Relaxed structures from a DFT study of Zr on B's site at the coherent twin boundary on (111) in BAs (F-43m); a rotation twin

They can include metastable forms, forms that only their symmetry keeps from distorting, and reference structures, such as a clean host or a free molecule. Many lattices were held, and may come from another functional. Learned potentials proposed many of the starting structures, and made any amorphous part.

A periodic cell with the fault and a point defect at one site (144 As, 143 B and 1 Zr atoms, charge +1), relaxed in r2SCAN:
288
Lattice="10.1538 -5.8623 0 0 11.7246 0 0 0 33.2042" pbc="T T T"
B 1.743 2.901 0.009
As 3.253 -0.37 1.823
As 5.33 3.228 1.823
As 6.772 -0.003 2.015
As 8.502 2.927 2.036
As 3.384 5.87 2.044
As 6.817 5.928 2.045
As 10.146 5.858 2.044
As 1.658 8.718 2.045
As 5.1 8.758 2.036
As 8.506 -2.924 2.052
As 1.847 2.841 2.111
As 0.015 5.819 2.052
B 6.816 -3.877 2.746
B 5.061 -1.027 2.712
B 10.149 1.896 2.746
B 6.803 1.991 2.712
B 8.462 4.887 2.747
B 5.123 5.02 2.748
B 3.383 7.813 2.747
B 1.598 10.639 2.748
B 8.47 -0.983 2.751
B 0.058 1.951 2.756
B 1.724 4.835 2.756
Zr 4.195 1.485 3.082
As 6.75 -3.89 4.823
As 10.121 -3.899 4.835
As 5.03 -0.978 4.831
As 8.443 -0.967 4.822
As 6.745 1.994 4.831
As 10.128 1.96 4.823
As 1.667 4.908 4.835
As 5.062 4.911 4.832
As 8.444 4.902 4.823
As 3.36 7.821 4.823
As 1.662 10.746 4.832
As 3.226 2.045 5.243
B 6.754 -1.935 5.518
B 10.134 -1.943 5.528
B 8.437 0.979 5.518
B 6.748 3.941 5.527
B 10.122 3.914 5.526
B 1.664 6.856 5.528
B 5.056 6.863 5.526
B 8.432 6.855 5.528
B 3.345 9.771 5.528
B 1.574 0.945 5.63
B 5.038 0.999 5.582
B 3.352 4.026 5.63
As 6.743 -1.937 7.596
As 10.128 -1.94 7.6
As 5.059 0.987 7.64
As 8.433 0.99 7.596
As 6.746 3.927 7.603
As 10.123 3.918 7.603
As 1.666 6.859 7.604
As 5.052 6.861 7.603
As 8.431 6.851 7.604
As 3.356 9.781 7.603
As 1.619 0.962 7.674
As 3.36 3.978 7.674
B 5.054 -2.913 8.289
B 8.436 -2.918 8.288
B 3.35 0.006 8.303
B 6.753 0.009 8.304
B 10.129 0.015 8.288
B 1.661 2.949 8.307
B 8.435 2.941 8.289
B 5.054 2.958 8.303
B 3.359 5.915 8.336
B 6.74 5.881 8.294
B 10.095 5.857 8.336
B 1.661 8.808 8.294
As 5.058 -2.917 10.385
As 8.44 -2.92 10.384
As 3.364 0.009 10.394
As 6.753 0.009 10.394
As 10.133 0.013 10.384
As 1.668 2.945 10.397
As 5.059 2.945 10.394
As 8.44 2.94 10.385
As 3.363 5.892 10.411
As 6.745 5.875 10.388
As 10.117 5.866 10.411
As 1.669 8.808 10.388
B 6.75 -1.944 11.08
B 10.13 -1.941 11.08
B 1.667 0.986 11.083
B 5.058 0.987 11.081
B 8.443 0.988 11.08
B 3.364 3.925 11.083
B 6.751 3.92 11.08
B 10.13 3.913 11.089
B 1.667 6.857 11.088
B 5.06 6.857 11.088
B 8.433 6.852 11.088
B 3.365 9.78 11.08
As 3.37 -1.946 13.147
As 6.754 -1.946 13.148
As 10.137 -1.944 13.147
As 1.676 0.986 13.149
As 5.062 0.986 13.148
As 8.447 0.986 13.148
As 3.369 3.919 13.149
As 6.755 3.918 13.147
As 8.442 -4.874 13.152
As 10.137 3.914 13.152
As 1.673 6.851 13.152
As 5.064 6.852 13.152
B 6.754 -3.898 13.839
B 10.138 -3.899 13.833
B 5.063 -0.969 13.832
B 8.446 -0.968 13.833
B 3.37 1.963 13.832
B 6.755 1.963 13.832
B 10.137 1.962 13.84
B 1.676 4.895 13.833
B 5.063 4.895 13.833
B 8.447 4.894 13.835
B 3.369 7.825 13.835
B 1.677 10.755 13.833
As 6.759 -3.901 15.906
As 10.144 -3.902 15.902
As 1.683 -0.971 15.902
As 5.067 -0.971 15.902
As 8.452 -0.971 15.902
As 3.375 1.96 15.901
As 6.76 1.96 15.902
As 10.143 1.96 15.906
As 1.682 4.891 15.902
As 5.067 4.892 15.902
As 8.451 4.892 15.903
As 3.375 7.823 15.903
B 10.145 -5.857 16.588
B 5.067 -2.925 16.59
B 8.453 -2.925 16.589
B 3.376 0.005 16.587
B 6.76 0.006 16.588
B 10.145 0.005 16.589
B 1.684 2.936 16.588
B 5.068 2.937 16.588
B 8.452 2.937 16.59
B 3.375 5.868 16.588
B 6.76 5.868 16.589
B 1.683 8.799 16.589
As 10.15 -5.86 18.657
As 5.073 -2.928 18.658
As 8.458 -2.928 18.657
As 3.381 0.003 18.656
As 6.765 0.003 18.657
As 10.15 0.002 18.657
As 1.689 2.934 18.657
As 5.073 2.934 18.656
As 8.457 2.934 18.658
As 3.381 5.865 18.657
As 6.765 5.865 18.657
As 1.688 8.796 18.658
B 8.458 -4.883 19.343
B 3.381 -1.952 19.344
B 6.766 -1.952 19.344
B 10.151 -1.952 19.343
B 1.689 0.979 19.343
B 5.074 0.979 19.343
B 8.458 0.979 19.344
B 3.382 3.91 19.343
B 6.766 3.91 19.344
B 10.15 3.91 19.344
B 1.689 6.841 19.343
B 5.074 6.841 19.344
As 8.464 -4.886 21.412
As 3.387 -1.955 21.412
As 6.771 -1.955 21.412
As 1.695 0.976 21.412
As 5.079 0.976 21.412
As 8.464 0.976 21.412
As 0.002 3.907 21.411
As 3.387 3.907 21.412
As 6.771 3.907 21.412
As 1.694 6.838 21.412
As 5.079 6.838 21.412
As 0.002 9.77 21.412
B 6.772 -3.909 22.098
B 1.696 -0.979 22.098
B 5.08 -0.978 22.099
B 8.465 -0.979 22.099
B 0.003 1.953 22.097
B 3.388 1.952 22.099
B 6.772 1.952 22.099
B 1.694 4.883 22.098
B 5.08 4.883 22.098
B 8.464 4.884 22.098
B 0.003 7.815 22.098
B 3.387 7.815 22.098
As 6.777 -3.912 24.165
As 1.701 -0.981 24.164
As 5.085 -0.981 24.167
As 8.469 -0.981 24.166
As 6.777 1.95 24.166
As 0.007 1.951 24.164
As 3.392 1.95 24.166
As 1.699 4.881 24.164
As 5.085 4.88 24.164
As 8.47 4.882 24.165
As 0.007 7.812 24.165
As 3.392 7.811 24.165
B 0.01 -0.003 24.849
B 3.392 5.855 24.849
B 5.085 -2.937 24.854
B 8.47 -2.935 24.855
B 3.393 -0.005 24.855
B 6.779 -0.006 24.855
B 1.7 2.927 24.854
B 5.085 2.926 24.855
B 8.47 2.927 24.854
B 0.008 5.858 24.856
B 6.778 5.859 24.853
B 1.7 8.788 24.853
As 8.474 -2.938 26.946
As 0.018 -0.004 26.935
As 3.398 -0.008 26.946
As 6.785 -0.01 26.945
As 1.704 2.924 26.944
As 5.09 2.923 26.946
As 8.477 2.925 26.943
As 3.396 5.848 26.936
As 0.012 5.854 26.946
As 6.784 5.856 26.943
As 1.705 8.783 26.943
As 5.09 8.783 26.944
B 6.783 -3.916 27.641
B 5.093 -0.986 27.636
B 8.478 -0.986 27.646
B 0.013 1.948 27.638
B 3.397 1.947 27.639
B 6.785 1.944 27.636
B 1.704 4.877 27.638
B 5.091 4.878 27.634
B 8.485 4.884 27.625
B 0.013 7.808 27.641
B 3.398 7.797 27.625
B 1.705 10.739 27.634
As 6.786 -3.918 29.708
As 5.097 -0.994 29.699
As 8.484 -0.991 29.717
As 0.017 1.947 29.704
As 3.398 1.945 29.705
As 6.793 1.944 29.7
As 1.706 4.874 29.704
As 5.098 4.876 29.698
As 8.496 4.887 29.682
As 0.017 7.805 29.708
As 3.4 7.785 29.683
As 1.71 10.732 29.698
B 6.814 3.913 30.348
B 3.402 9.728 30.348
B 8.482 -4.891 30.396
B 6.789 -1.965 30.401
B 1.704 0.965 30.389
B 5.095 0.966 30.385
B 8.481 0.964 30.401
B 0.026 3.893 30.413
B 3.401 3.903 30.389
B 1.707 6.824 30.397
B 5.095 6.826 30.394
B 0.019 9.761 30.394
As 6.833 3.925 32.395
As 3.401 9.705 32.395
As 8.483 -4.886 32.471
As 6.793 -1.969 32.474
As 1.699 0.965 32.458
As 5.095 0.965 32.453
As 8.485 0.962 32.474
As 0.041 3.883 32.495
As 3.397 3.907 32.458
As 1.704 6.819 32.472
As 5.096 6.826 32.47
As 0.021 9.76 32.469
B 3.385 -0.075 33.029
B 5.141 2.967 33.029
B 6.782 -0.008 33.149
B 8.491 -2.936 33.179
B 8.483 2.92 33.157
B 0.019 5.838 33.179
B 3.401 5.857 33.17
B 6.794 5.864 33.161
B 1.702 8.77 33.161
B 5.097 8.779 33.157
B 0.012 11.712 33.17

A periodic cell with the fault and a point defect at one site (144 As, 143 B and 1 Zr atoms, charge +1), relaxed in r2SCAN:
288
Lattice="10.1538 -5.8623 0 0 11.7246 0 0 0 33.2042" pbc="T T T"
As 3.378 -0.362 1.9
As 1.408 3.095 1.916
As 5.383 3.116 1.901
As 6.774 -0.004 2.043
As 3.384 5.87 2.044
As 10.146 5.858 2.044
As 8.416 -2.923 2.05
As 10.123 0.035 2.05
As 8.51 2.937 2.05
As 6.801 5.902 2.05
As 1.672 8.743 2.05
As 5.096 8.746 2.05
B 6.771 -3.907 2.756
B 10.074 -3.914 2.755
B 5.121 -1.047 2.753
B 8.458 -0.976 2.753
Zr 3.411 1.934 2.812
B 10.153 1.95 2.756
B 6.85 1.95 2.753
B 8.463 4.886 2.753
B 1.657 4.957 2.755
B 5.114 4.964 2.755
B 3.384 7.813 2.753
B 1.642 10.674 2.755
As 6.767 -3.907 4.834
As 10.14 -3.902 4.84
As 5.073 -0.989 4.84
As 8.455 -0.974 4.83
As 6.777 1.962 4.84
As 10.151 1.954 4.834
As 1.679 4.893 4.84
As 5.086 4.893 4.84
As 8.463 4.888 4.83
As 3.382 7.812 4.83
As 1.69 10.735 4.84
As 3.376 1.959 5.273
B 6.77 -1.955 5.531
B 10.145 -1.95 5.531
B 8.463 0.976 5.531
B 6.773 3.913 5.531
B 10.148 3.906 5.532
B 1.689 6.845 5.532
B 5.075 6.845 5.532
B 8.455 6.839 5.532
B 3.382 9.764 5.531
B 1.629 0.943 5.609
B 5.13 0.946 5.606
B 3.382 3.98 5.609
As 6.771 -1.955 7.607
As 10.149 -1.952 7.605
As 8.463 0.975 7.607
As 6.769 3.911 7.605
As 10.147 3.907 7.608
As 1.69 6.846 7.608
As 5.074 6.846 7.608
As 8.455 6.838 7.608
As 3.382 9.769 7.605
As 1.65 0.955 7.664
As 5.112 0.956 7.663
As 3.382 3.955 7.664
B 5.078 -2.927 8.296
B 8.459 -2.934 8.296
B 3.382 -0.006 8.305
B 6.793 -0.014 8.33
B 1.684 2.936 8.305
B 5.081 2.936 8.305
B 8.459 2.928 8.296
B 10.124 5.848 8.332
B 0.001 5.865 8.296
B 3.382 5.896 8.332
B 6.763 5.865 8.296
B 1.686 8.797 8.296
As 5.077 -2.928 10.391
As 8.46 -2.932 10.39
As 3.383 -0.002 10.397
As 6.779 -0.005 10.41
As 1.688 2.934 10.397
As 5.078 2.934 10.397
As 8.459 2.93 10.391
As 0 5.864 10.39
As 3.383 5.878 10.411
As 6.765 5.864 10.391
As 10.14 5.857 10.411
As 1.689 8.797 10.391
B 6.77 -1.958 11.09
B 10.15 -1.952 11.084
B 1.687 0.976 11.085
B 5.078 0.976 11.085
B 8.465 0.978 11.09
B 3.383 3.913 11.085
B 6.769 3.91 11.084
B 10.149 3.904 11.09
B 1.687 6.846 11.09
B 5.078 6.846 11.09
B 8.453 6.841 11.09
B 3.383 9.77 11.084
As 8.457 -4.883 13.154
As 3.384 -1.954 13.151
As 6.769 -1.956 13.154
As 10.152 -1.952 13.15
As 1.691 0.978 13.151
As 5.076 0.978 13.151
As 8.463 0.979 13.154
As 3.384 3.91 13.151
As 6.769 3.91 13.15
As 10.152 3.906 13.154
As 1.689 6.843 13.154
As 5.078 6.843 13.154
B 6.768 -3.907 13.843
B 10.152 -3.907 13.836
B 1.691 -0.977 13.836
B 5.076 -0.977 13.836
B 8.46 -0.976 13.837
B 3.383 1.955 13.836
B 6.769 1.955 13.836
B 10.153 1.955 13.843
B 1.69 4.887 13.836
B 5.077 4.887 13.836
B 8.46 4.886 13.837
B 3.384 7.817 13.837
As 6.769 -3.908 15.908
As 1.692 -0.977 15.905
As 5.077 -0.977 15.905
As 8.461 -0.976 15.905
As 0 1.955 15.905
As 3.385 1.955 15.905
As 6.769 1.955 15.905
As 1.692 4.886 15.905
As 5.077 4.886 15.905
As 8.461 4.886 15.906
As 0 7.817 15.908
As 3.384 7.817 15.906
B 5.076 -2.931 16.592
B 8.462 -2.93 16.592
B 0 0.001 16.59
B 3.384 0 16.591
B 6.769 0.001 16.59
B 1.692 2.932 16.591
B 5.077 2.932 16.591
B 8.461 2.932 16.592
B 0 5.863 16.592
B 3.384 5.862 16.591
B 6.769 5.863 16.592
B 1.692 8.794 16.592
As 5.077 -2.931 18.66
As 8.462 -2.931 18.66
As 0.001 0 18.659
As 3.385 0 18.66
As 6.77 0 18.659
As 1.693 2.931 18.659
As 5.078 2.931 18.66
As 8.462 2.931 18.66
As 0.001 5.862 18.66
As 3.385 5.862 18.659
As 6.77 5.862 18.66
As 1.693 8.794 18.66
B 8.462 -4.885 19.346
B 3.385 -1.954 19.346
B 6.77 -1.954 19.346
B 1.693 0.977 19.346
B 5.077 0.977 19.346
B 8.462 0.977 19.346
B 0 3.908 19.346
B 3.385 3.908 19.346
B 6.77 3.908 19.346
B 1.693 6.839 19.346
B 5.077 6.839 19.346
B 0.001 9.771 19.346
As 8.463 -4.886 21.414
As 3.386 -1.955 21.414
As 6.77 -1.955 21.414
As 1.693 0.977 21.414
As 5.078 0.977 21.414
As 8.462 0.977 21.414
As 0.001 3.908 21.413
As 3.386 3.908 21.414
As 6.771 3.908 21.414
As 1.693 6.839 21.414
As 5.078 6.839 21.414
As 0.001 9.77 21.414
B 6.77 -3.909 22.101
B 1.694 -0.978 22.1
B 5.077 -0.978 22.101
B 8.462 -0.978 22.101
B 0.001 1.954 22.1
B 3.386 1.954 22.101
B 6.77 1.954 22.101
B 1.693 4.884 22.1
B 5.078 4.884 22.1
B 8.463 4.885 22.101
B 0.001 7.816 22.101
B 3.386 7.816 22.101
As 6.771 -3.909 24.167
As 1.695 -0.978 24.167
As 5.077 -0.978 24.167
As 8.462 -0.978 24.167
As 0.002 1.954 24.167
As 3.386 1.953 24.168
As 6.771 1.954 24.167
As 1.693 4.884 24.167
As 5.079 4.884 24.167
As 8.464 4.885 24.167
As 0.001 7.816 24.167
As 3.386 7.815 24.167
B 5.078 -2.933 24.856
B 8.462 -2.932 24.856
B 0.003 0 24.852
B 3.386 -0.001 24.857
B 6.769 0 24.853
B 1.694 2.93 24.857
B 5.078 2.93 24.858
B 8.463 2.93 24.856
B 0.001 5.862 24.856
B 3.386 5.859 24.852
B 6.771 5.862 24.856
B 1.693 8.792 24.856
As 8.462 -2.932 26.946
As 0.005 0.001 26.939
As 3.386 -0.002 26.948
As 6.768 0 26.939
As 1.694 2.93 26.948
As 5.079 2.93 26.948
As 8.465 2.931 26.946
As 0 5.862 26.946
As 3.386 5.857 26.939
As 6.772 5.862 26.946
As 1.694 8.79 26.946
As 5.078 8.79 26.946
B 6.771 -3.91 27.643
B 5.079 -0.979 27.638
B 8.456 -0.974 27.632
B 0.001 1.953 27.638
B 3.386 1.953 27.644
B 6.772 1.952 27.638
B 1.694 4.885 27.638
B 5.079 4.885 27.638
B 8.471 4.888 27.631
B 0.002 7.815 27.643
B 3.386 7.806 27.631
B 1.693 10.746 27.638
As 6.771 -3.91 29.71
As 10.152 -3.907 29.702
As 5.078 -0.983 29.702
As 8.45 -0.972 29.693
As 3.386 1.953 29.711
As 6.774 1.955 29.702
As 1.69 4.885 29.702
As 5.082 4.885 29.702
As 8.476 4.891 29.691
As 0.001 7.815 29.71
As 3.386 7.799 29.691
As 1.694 10.741 29.702
B 8.465 -4.885 30.399
B 6.768 -1.955 30.399
B 10.137 -1.945 30.367
B 1.69 0.973 30.393
B 5.081 0.974 30.393
B 8.461 0.977 30.399
B 3.386 3.911 30.393
B 6.791 3.918 30.364
B 1.693 6.835 30.399
B 5.079 6.835 30.399
B 3.386 9.745 30.364
B 0.004 9.769 30.399
As 10.122 -1.937 32.423
As 6.805 3.927 32.417
As 3.385 9.728 32.417
As 8.463 -4.883 32.474
As 6.766 -1.957 32.474
As 1.682 0.969 32.462
As 5.088 0.969 32.462
As 8.461 0.979 32.474
As 3.385 3.92 32.462
As 1.69 6.834 32.474
As 5.08 6.835 32.473
As 0.005 9.768 32.473
B 3.384 -0.051 33.077
B 1.655 2.952 33.085
B 5.119 2.955 33.078
B 8.456 -2.93 33.17
B 6.774 -0.004 33.171
B 10.15 0.003 33.17
B 8.469 2.932 33.169
B 3.385 5.866 33.172
B 6.775 5.866 33.169
B 10.15 5.858 33.172
B 1.691 8.785 33.169
B 5.079 8.785 33.169

A periodic cell with the fault and a point defect at one site (144 As, 143 B and 1 Zr atoms, charge +1), relaxed in r2SCAN:
288
Lattice="10.1538 -5.8623 0 0 11.7246 0 0 0 33.2042" pbc="T T T"
B 3.383 0.057 0.009
As 1.306 2.999 1.824
As 5.46 2.999 1.823
As 8.378 -2.925 2.046
As 6.775 -0.007 2.045
As 10.135 0.036 2.036
As 8.541 2.937 2.046
As 3.383 5.864 2.015
As 6.785 5.897 2.037
As 10.145 5.855 2.045
As 5.046 -2.898 2.053
As 3.383 0.179 2.112
As 1.72 8.827 2.053
B 10.011 -3.938 2.749
B 8.458 -0.979 2.747
B 6.908 1.924 2.749
B 1.641 4.894 2.713
B 5.126 4.894 2.712
B 8.462 4.882 2.747
B 0.05 7.84 2.747
B 6.716 7.839 2.747
B 1.718 -0.926 2.756
B 5.049 -0.926 2.756
B 3.383 7.825 2.752
Zr 3.383 2.887 3.082
As 10.137 -3.937 4.833
As 5.083 -1.013 4.835
As 8.453 -1.004 4.824
As 6.784 1.926 4.833
As 1.668 4.842 4.831
As 5.099 4.842 4.831
As 8.468 4.858 4.824
As 0.006 7.788 4.824
As 3.383 7.793 4.823
As 6.761 7.788 4.824
As 1.684 10.712 4.835
As 3.383 1.769 5.243
B 6.769 -1.989 5.528
B 10.134 -1.992 5.528
B 8.471 0.944 5.526
B 6.787 3.871 5.528
B 10.153 3.872 5.529
B 1.701 6.814 5.519
B 5.066 6.814 5.519
B 8.45 6.806 5.526
B 3.384 9.745 5.528
B 1.605 0.887 5.631
B 5.162 0.888 5.631
B 3.384 3.86 5.582
As 6.774 -1.99 7.604
As 10.149 -1.987 7.603
As 8.468 0.941 7.604
As 3.384 3.884 7.64
As 6.774 3.875 7.603
As 10.149 3.872 7.604
As 1.695 6.805 7.597
As 5.074 6.804 7.597
As 8.454 6.804 7.604
As 3.384 9.737 7.6
As 1.643 0.917 7.675
As 5.125 0.917 7.675
B 8.459 -2.969 8.294
B 6.803 -0.052 8.337
B 3.385 -0.04 8.308
B 1.68 2.895 8.304
B 5.089 2.895 8.304
B 8.463 2.893 8.294
B 0.005 5.83 8.29
B 3.384 5.84 8.305
B 6.764 5.83 8.29
B 10.12 5.81 8.336
B 1.691 8.761 8.289
B 5.078 8.761 8.288
As 8.463 -2.962 10.388
As 3.385 -0.032 10.398
As 6.785 -0.037 10.412
As 1.69 2.905 10.396
As 5.08 2.905 10.395
As 8.461 2.9 10.388
As 0.003 5.835 10.386
As 3.385 5.84 10.394
As 6.766 5.835 10.386
As 10.139 5.825 10.412
As 1.691 8.765 10.385
As 5.078 8.766 10.384
B 6.772 -1.989 11.088
B 10.152 -1.98 11.081
B 1.688 0.947 11.083
B 5.082 0.947 11.083
B 8.469 0.95 11.089
B 3.385 3.883 11.082
B 6.771 3.883 11.081
B 10.151 3.873 11.088
B 1.692 6.814 11.081
B 5.078 6.815 11.081
B 8.454 6.812 11.089
B 3.385 9.739 11.081
As 1.692 0.955 13.149
As 5.079 0.955 13.149
As 0 3.888 13.148
As 3.386 3.887 13.148
As 6.771 3.888 13.148
As 1.693 6.819 13.148
As 5.078 6.819 13.148
As 3.386 9.747 13.147
As 6.77 -1.98 13.153
As 8.466 0.957 13.152
As 8.459 6.819 13.153
As 0.001 9.745 13.153
B 5.078 -0.999 13.833
B 8.462 -0.998 13.835
B 0 1.934 13.834
B 3.385 1.933 13.833
B 6.771 1.934 13.834
B 1.693 4.865 13.833
B 5.078 4.865 13.833
B 8.462 4.865 13.835
B 0.003 7.795 13.84
B 3.385 7.795 13.834
B 6.768 7.795 13.84
B 1.693 10.726 13.833
As 5.078 -0.992 15.903
As 8.463 -0.992 15.904
As 0.001 1.94 15.903
As 3.386 1.939 15.902
As 6.771 1.94 15.903
As 1.694 4.871 15.902
As 5.078 4.871 15.902
As 8.463 4.871 15.904
As 0.002 7.801 15.906
As 3.386 7.802 15.903
As 6.77 7.801 15.906
As 1.694 10.732 15.903
B 8.463 -2.945 16.59
B 3.386 -0.014 16.588
B 6.77 -0.013 16.588
B 1.694 2.918 16.588
B 5.078 2.918 16.588
B 8.463 2.918 16.589
B 0.002 5.848 16.591
B 3.386 5.849 16.589
B 6.77 5.848 16.59
B 1.694 8.78 16.59
B 5.078 8.78 16.59
B 0.002 11.711 16.589
As 8.463 -2.938 18.658
As 3.387 -0.006 18.657
As 6.771 -0.006 18.657
As 1.694 2.925 18.657
As 5.078 2.925 18.657
As 8.463 2.925 18.658
As 0.002 5.855 18.659
As 3.386 5.855 18.658
As 6.771 5.855 18.659
As 1.694 8.787 18.658
As 5.078 8.787 18.658
As 0.002 11.718 18.658
B 6.771 -1.96 19.344
B 1.694 0.972 19.344
B 5.078 0.972 19.344
B 8.463 0.971 19.344
B 0.002 3.902 19.345
B 3.386 3.903 19.344
B 6.77 3.902 19.344
B 1.694 6.834 19.345
B 5.078 6.833 19.344
B 8.463 6.834 19.344
B 0.002 9.765 19.344
B 3.386 9.765 19.344
As 8.462 -4.885 21.413
As 3.385 -1.954 21.411
As 6.77 -1.954 21.412
As 1.693 0.977 21.412
As 5.077 0.977 21.412
As 8.462 0.977 21.412
As 0.001 3.908 21.413
As 3.385 3.908 21.413
As 6.769 3.908 21.412
As 1.693 6.839 21.413
As 5.077 6.839 21.413
As 0.001 9.771 21.412
B 6.769 -3.907 22.099
B 1.693 -0.977 22.098
B 5.077 -0.976 22.098
B 8.462 -0.976 22.099
B 0.001 1.956 22.099
B 3.385 1.955 22.1
B 6.769 1.956 22.099
B 1.693 4.886 22.1
B 5.077 4.886 22.1
B 8.462 4.886 22.099
B 0.001 7.817 22.099
B 3.385 7.818 22.099
As 6.769 -3.902 24.166
As 1.694 -0.971 24.165
As 5.076 -0.971 24.165
As 8.461 -0.97 24.165
As 0 1.961 24.165
As 3.384 1.961 24.167
As 6.769 1.962 24.165
As 1.693 4.892 24.168
As 5.077 4.892 24.168
As 8.462 4.892 24.165
As 0.001 7.823 24.165
As 3.385 7.824 24.166
B 5.077 -2.924 24.856
B 8.461 -2.924 24.854
B 0.003 0.008 24.85
B 3.384 0.007 24.855
B 6.766 0.008 24.85
B 1.692 2.939 24.856
B 5.076 2.939 24.856
B 8.462 2.938 24.854
B -0.001 5.87 24.854
B 3.384 5.872 24.856
B 6.77 5.87 24.855
B 1.692 8.801 24.856
As 5.076 -2.919 26.947
As 8.459 -2.917 26.943
As 0.006 0.016 26.936
As 3.384 0.012 26.946
As 6.763 0.016 26.937
As 10.151 0.015 26.944
As 1.692 2.946 26.947
As 5.076 2.946 26.947
As 8.464 2.945 26.943
As 3.384 5.88 26.946
As 6.771 5.877 26.944
As 1.692 8.806 26.947
B 6.769 -3.894 27.641
B 10.153 -3.894 27.635
B 1.693 -0.964 27.639
B 5.075 -0.964 27.639
B 8.451 -0.958 27.626
B 3.384 1.967 27.641
B 6.77 1.968 27.635
B 1.692 4.903 27.637
B 5.077 4.903 27.637
B 8.472 4.905 27.626
B 0 7.83 27.641
B 3.384 7.834 27.646
As 6.768 -3.89 29.709
As 10.149 -3.887 29.699
As 1.694 -0.961 29.705
As 5.074 -0.961 29.705
As 8.441 -0.95 29.683
As 3.384 1.969 29.707
As 6.772 1.975 29.699
As 1.687 4.909 29.7
As 5.08 4.909 29.7
As 8.479 4.912 29.683
As 0 7.835 29.709
As 3.384 7.841 29.717
B 10.126 -1.919 30.349
B 6.795 3.943 30.349
B 8.462 -4.865 30.395
B 3.384 -1.926 30.414
B 6.763 -1.935 30.398
B 1.688 0.992 30.39
B 5.08 0.992 30.39
B 8.459 0.997 30.395
B 3.384 3.928 30.386
B 1.693 6.861 30.402
B 5.076 6.861 30.401
B 0.005 9.789 30.397
As 10.105 -1.908 32.396
As 6.815 3.954 32.396
As 8.462 -4.864 32.47
As 3.383 -1.907 32.496
As 6.757 -1.936 32.472
As 1.684 0.987 32.458
As 5.082 0.988 32.458
As 8.458 0.999 32.47
As 3.383 3.929 32.454
As 1.691 6.866 32.475
As 5.075 6.866 32.474
As 0.009 9.788 32.472
B 1.627 2.967 33.029
B 5.139 2.968 33.029
B 3.384 5.876 33.15
B 10.149 -5.847 33.17
B 5.065 -2.904 33.18
B 8.446 -2.912 33.162
B 6.772 0.016 33.17
B 10.151 0.023 33.157
B 8.474 2.95 33.162
B 6.77 5.886 33.158
B 1.702 8.821 33.18
